Calculated properties

a-SiO2 with a surface OH coverage of 4.1 per nm², reaction O-[C3H9Si]* + RuCp2 → O-Ru(C5H5)* + [C3H9Si]C5H5 (RuCp2 = bis(cyclopentadienyl)ruthenium) at a full inhibitor layer of (dimethylamino)trimethylsilane (bound by SiMe3(NMe2) + H* → SiC3H9* + C2H7N; 2.8 per nm²), less one molecule per cell,, 10 Pa gas pressure, 1.45 nm² cell by transition-state theory on HSE06-D3(BJ)//r2SCAN+rVV10 (remark: not checked against measurements; a higher saddle may lie on the way; an unconfirmed saddle; one patch of a glass that a learned potential made; the slab has a lower form; with estimated vibrations) => log10 of the forward rate constant from the adsorbed state (s⁻¹) at 250 °C -29.6